Calculated properties

r²SCAN+rVV10 shifted to the HSE06 gap predicts that CsKPb2Cl6 in R3 has a long-wavelength index of refraction of 1.88, an electronic dielectric constant of 3.52, a 589 nm refractive index of 1.95, a static electronic birefringence of 0.023, a birefringence value (Δn) at λ = 589 nm of 0.025 and an Abbe no. of 16.
r²SCAN+rVV10 gives monoclinic C10H12Br4N2Pb in C2/m a N 2p orbital occupancy per atom of 2.9, an occupied N 2p band center relative to the valence band maximum of -7.64 eV, a H 1s orbital occupancy per atom of 0.6, an occupied H 1s band center relative to the valence band maximum of -6.23 eV, a Pb 6s orbital occupancy per atom of 2.0 and an occupied Pb 6s band center relative to the valence band maximum of -6.45 eV.
r2SCAN meta-GGA predicts that C15 HfW2 in Fd-3m has an Im ε_inter at ħω = 0.5 eV of 13, an Im ε_inter at ħω = 0.75 eV of 15, an Im ε_inter at ħω = 1 eV of 29, an Im ε_inter at ħω = 1.25 eV of 29, an Im ε_inter at ħω = 1.5 eV of 30 and an Im ε_inter at ħω = 2 eV of 33.
r²SCAN+rVV10 gives orthorhombic NiSBr in Pmmn a formation energy per atom of -0.44 eV atom⁻¹.